[MACE-MPA-0 (machine-learned potential)] BaBe2P2 (I4/mmm): incompressibility = 68 GPa